At the GGA-PBEsol level, tetragonal Li2CdPbO4 (space group #121) (remark: without LO-TO splitting) shows a highest Γ-point phonon frequency of 537 1/cm.